First-principles data

Au interstitial at the 90° Shockley partial dislocation in elemental silicon in Fd-3m (Burgers vector 1/6⟨112⟩, line along ⟨110⟩, glide plane (111), core structure: glide set, with the double-period reconstruction, one defect per 15.4 Å of line) was studied in r²SCAN, where its dNN(Au) at the dislocation core, q = +1 equals 2.42 Å, its Löwdin charge on Au at the dislocation core in charge state +1 equals 0.66 e, its lowest-energy site to core center distance (q = +1) equals 1.6 Å and its excess Voronoi volume of its most stable site in the clean dislocation core, for charge state +1 equals 1.7 %.
Within r2SCAN+rVV10, one CH4 molecule in amorphous TiSi2O6 (at one cell's lowest site, centred 2.75 Å from the nearest atom of the undisturbed glass, closest contact H to O 2.48 Å, at rest) (remark: a learned potential made the glass; bonds of the glass change; counted from a lower form of the glass) is found to have a 13th highest harmonic frequency of the guest (host atoms fixed) of 230 cm^-1, a 14th highest harmonic frequency of the guest (host atoms fixed) of 180 cm^-1 and a 15th highest harmonic frequency of the guest (host atoms fixed) of 110 cm^-1.
S-substituted GaAlAs2 (P-4m2, 6.25% of the As sublattice, dopant concentration 1.4×10²¹ cm⁻³) (ordered alloy, periodic array of neutral dopants, at the undoped r2SCAN lattice, no spin-orbit coupling) was studied in TASK on r2SCAN geometries (remark: the same calculation in HSE06 missed its lab check), where its Drude effective mass in the c direction of the dopant-free host with the same number of electrons in rigid bands equals 0.422 m0 and its Drude effective mass transverse to the c axis of the dopant-free host with the same number of electrons in rigid bands equals 0.364 m0.
the (101) surface of orthorhombic Hf0.5Zr0.5O2 in space group Pbcn (No. 60) (with water at a chemical potential of -1.0 eV from a free molecule's energy at 0 K, lowest termination found) was studied in r2SCAN+rVV10 (remark: this method missed its lab check), where its excess surface energy equals 1.12 J m⁻².